Simulation summary

DFT (r2SCAN) run on excess nitrogen atom in a-Ru50Ta50, average over simulation cells, zero-point energy not included (remark: not checked against measurements; for H in metallic glasses such barriers are mostly above the measured ones; a learned potential made the glass) finished: activation energy of permeation (per atom, from N2 gas) = -0.22 eV, activation energy of diffusion = 1.80 eV
PBEsol on rescaled r2SCAN geometries run on excess oxygen atom in a-Ta50C25N25, in one simulation cell, at the highest saddle point of the most favorable long-range diffusion path, 1.92, 2.01 and 2.09 Å from neighboring Ta atoms, excluding zero-point energy (remark: not checked against measurements; a saddle's energy may be too low, if the glass itself settled; for H in metallic glasses such barriers are mostly above the measured ones; a learned potential made the glass) finished: activation energy of permeation (per atom, from triplet O2 gas) = -1.42 eV, activation energy of diffusion = 2.61 eV
RPBE on rescaled r2SCAN geometries run on excess hydrogen atom in a-Cu50Zr50, in one simulation cell, at the highest saddle point of the most favorable long-range diffusion path, 1.95, 1.97 and 2.00 Å from neighboring Zr atoms, excluding zero-point energy (remark: the same calculation in r2SCAN missed its lab check on diffusion barriers; for H in metallic glasses such barriers are mostly above the measured ones; a learned potential made the glass) finished: activation energy of permeation (per atom, from H2 gas) = -0.25 eV, activation energy of diffusion = 0.45 eV
RPBE on rescaled r2SCAN geometries run on an extra C atom in amorphous Ta2N, in one cell, at the highest saddle of the easiest endless path, with nearby atoms Ta 1.99, Ta 2.12, Ta 2.21, Ta 2.30, Ta 2.31 Å away, without zero-point energy (remark: not checked against measurements; for H in metallic glasses such barriers are mostly above the measured ones; a learned potential made the glass) finished: activation energy of permeation (per atom, from diamond) = 1.09 eV, activation energy of diffusion = 2.08 eV
DFT (r2SCAN) run on an extra H atom in amorphous WN, mean over cells, without zero-point energy (remark: not checked against measurements; for H in metallic glasses such barriers are mostly above the measured ones; a learned potential made the glass) finished: activation energy of permeation (per atom, from H2 gas) = 1.28 eV, activation energy of diffusion = 1.64 eV
RPBE on rescaled r2SCAN geometries run on excess oxygen atom in a-Al60Ti40, in one cell, at the highest saddle of the easiest endless path, with nearby atoms Al 1.83, Al 1.86, Ti 1.96, Ti 2.47 Å away, without zero-point energy (remark: not checked against measurements; for H in metallic glasses such barriers are mostly above the measured ones; a learned potential made the glass) finished: activation energy of permeation (per atom, from triplet O2 gas) = -2.66 eV, activation energy of diffusion = 1.47 eV
RPBE on rescaled r2SCAN geometries run on an extra O atom in amorphous W2C, in one cell, at the highest saddle of the easiest endless path, with nearby atoms W 1.91, W 1.93, W 1.96 Å away, without zero-point energy (remark: not checked against measurements; for H in metallic glasses such barriers are mostly above the measured ones; a learned potential made the glass) finished: activation energy of permeation (per atom, from triplet O2 gas) = 1.04 eV, activation energy of diffusion = 2.81 eV
DFT (r2SCAN) run on excess fluorine atom in a-Ti42Si8N50, in one cell, at the highest saddle of the easiest endless path, with nearby atoms Si 1.71, Ti 2.23, Ti 2.40, Ti 2.42 Å away, without zero-point energy (remark: not checked against measurements; for H in metallic glasses such barriers are mostly above the measured ones; a learned potential made the glass) finished: activation energy of permeation (per atom, from F2 gas) = -2.15 eV
RPBE on rescaled r2SCAN geometries run on an extra F atom in amorphous WSi2, in one cell, at the highest saddle of the easiest endless path, with nearby atoms Si 1.70, W 2.15, Si 2.49 Å away, without zero-point energy (remark: not checked against measurements; an unconverged hop may be higher; for H in metallic glasses such barriers are mostly above the measured ones; a learned potential made the glass) finished: activation energy of permeation (per atom, from F2 gas) = 0.12 eV
DFT (r2SCAN) run on excess oxygen atom in a-TaC, in one cell, at the highest saddle of the easiest endless path, with nearby atoms Ta 1.89, Ta 2.03, C 2.30 Å away, without zero-point energy (remark: not checked against measurements; for H in metallic glasses such barriers are mostly above the measured ones; a learned potential made the glass) finished: activation energy of permeation (per atom, from triplet O2 gas) = -0.61 eV
DFT (r2SCAN) run on excess oxygen atom in a-Ta75Si25, in one cell, at the highest saddle of the easiest endless path, with nearby atoms Ta 2.02, Ta 2.10, Ta 2.19, Ta 2.57 Å away, without zero-point energy (remark: not checked against measurements; for H in metallic glasses such barriers are mostly above the measured ones; a learned potential made the glass) finished: activation energy of permeation (per atom, from triplet O2 gas) = -2.25 eV, activation energy of diffusion = 1.88 eV
PBEsol on rescaled r2SCAN geometries run on excess boron atom in a-Ta2N, in one cell, at the highest saddle of the easiest endless path, with nearby atoms N 1.55, Ta 2.19, Ta 2.20, Ta 2.31, Ta 2.33, Ta 2.34, Ta 2.77 Å away, without zero-point energy (remark: not checked against measurements; an unconverged hop may be higher; for H in metallic glasses such barriers are mostly above the measured ones; a learned potential made the glass) finished: activation energy of permeation (per atom, from α-rhombohedral B) = 1.46 eV, activation energy of diffusion = 2.56 eV
RPBE on rescaled r2SCAN geometries run on excess carbon atom in a-TaN, in one cell, at the highest saddle of the easiest endless path, with nearby atoms N 1.87, Ta 2.04, Ta 2.05, Ta 2.20 Å away, without zero-point energy (remark: not checked against measurements; for H in metallic glasses such barriers are mostly above the measured ones; a learned potential made the glass) finished: activation energy of permeation (per atom, from diamond) = 3.12 eV
RPBE on rescaled r2SCAN geometries run on excess oxygen atom in a-Ta4N, in one simulation cell, at the highest saddle point of the most favorable long-range diffusion path, 1.99, 2.00 and 2.09 Å from neighboring Ta atoms, excluding zero-point energy (remark: not checked against measurements; for H in metallic glasses such barriers are mostly above the measured ones; a learned potential made the glass) finished: activation energy of permeation (per atom, from triplet O2 gas) = -1.41 eV, activation energy of diffusion = 2.14 eV
PBEsol on rescaled r2SCAN geometries run on excess oxygen atom in a-TiSi, in one cell, at the highest saddle of the easiest endless path, with nearby atoms Si 1.71, Ti 1.95, Ti 2.25, Ti 2.26, Ti 2.47 Å away, without zero-point energy (remark: not checked against measurements; for H in metallic glasses such barriers are mostly above the measured ones; a learned potential made the glass) finished: activation energy of permeation (per atom, from triplet O2 gas) = -1.95 eV, activation energy of diffusion = 1.97 eV
DFT (r2SCAN) run on excess hydrogen atom in a-Ti60Ni40, in one cell, at the highest saddle of the easiest endless path, with nearby atoms Ni 1.59, Ti 1.87, Ti 1.97, Ti 1.97 Å away, without zero-point energy (remark: this method missed its lab check on diffusion barriers; for H in metallic glasses such barriers are mostly above the measured ones; a learned potential made the glass) finished: activation energy of permeation (per atom, from H2 gas) = -0.15 eV, activation energy of diffusion = 0.62 eV
RPBE on rescaled r2SCAN geometries run on an extra F atom in amorphous Ru50Ta50, in one cell, at the highest saddle of the easiest endless path, with nearby atoms Ta 2.09, Ta 2.18, Ta 2.18, Ru 2.20 Å away, without zero-point energy (remark: not checked against measurements; for H in metallic glasses such barriers are mostly above the measured ones; a learned potential made the glass) finished: activation energy of permeation (per atom, from F2 gas) = 0.28 eV, activation energy of diffusion = 1.64 eV
DFT (r2SCAN) run on excess hydrogen atom in a-Mo2C, in one simulation cell, at the highest saddle point of the most favorable long-range diffusion path, 1.78, 1.87 and 1.89 Å from neighboring Mo atoms, excluding zero-point energy (remark: not checked against measurements; for H in metallic glasses such barriers are mostly above the measured ones; a learned potential made the glass) finished: activation energy of permeation (per atom, from H2 gas) = 0.56 eV, activation energy of diffusion = 0.68 eV
RPBE on rescaled r2SCAN geometries run on excess chlorine atom in a-MoN, average over simulation cells, zero-point energy not included (remark: not checked against measurements; leaves out a cell with no converged saddle; for H in metallic glasses such barriers are mostly above the measured ones; a learned potential made the glass) finished: activation energy of permeation (per atom, from Cl2 gas) = 3.60 eV
DFT (r2SCAN) run on an extra O atom in amorphous Ta4N5, in one cell, at the highest saddle of the easiest endless path, with nearby atoms Ta 1.96, Ta 2.05, Ta 2.11, N 2.15 Å away, without zero-point energy (remark: not checked against measurements; for H in metallic glasses such barriers are mostly above the measured ones; a learned potential made the glass) finished: activation energy of permeation (per atom, from triplet O2 gas) = -1.51 eV
PBEsol on rescaled r2SCAN geometries run on excess oxygen atom in a-Ta36Si14N50, in one cell, at the highest saddle of the easiest endless path, with nearby atoms Si 1.67, Ta 2.02, Ta 2.08 Å away, without zero-point energy (remark: not checked against measurements; one hop may have a higher saddle; the chain of hops may not join up in DFT; for H in metallic glasses such barriers are mostly above the measured ones; a learned potential made the glass) finished: activation energy of permeation (per atom, from triplet O2 gas) = -1.59 eV, activation energy of diffusion = 2.36 eV
DFT (r2SCAN) run on excess oxygen atom in a-Mo2C, average over simulation cells, zero-point energy not included (remark: not checked against measurements; for H in metallic glasses such barriers are mostly above the measured ones; a learned potential made the glass) finished: activation energy of permeation (per atom, from triplet O2 gas) = -0.17 eV, activation energy of diffusion = 2.39 eV
RPBE on rescaled r2SCAN geometries run on excess carbon atom in a-Ta36Si14N50, in one cell, at the highest saddle of the easiest endless path, with nearby atoms N 1.37, Ta 2.05, Ta 2.15, Ta 2.43 Å away, without zero-point energy (remark: not checked against measurements; for H in metallic glasses such barriers are mostly above the measured ones; a learned potential made the glass) finished: activation energy of permeation (per atom, from diamond) = 3.11 eV, activation energy of diffusion = 2.78 eV
RPBE on rescaled r2SCAN geometries run on excess hydrogen atom in a-TiSi, average over simulation cells, zero-point energy not included (remark: not checked against measurements; for H in metallic glasses such barriers are mostly above the measured ones; a learned potential made the glass) finished: activation energy of permeation (per atom, from H2 gas) = 0.74 eV, activation energy of diffusion = 1.05 eV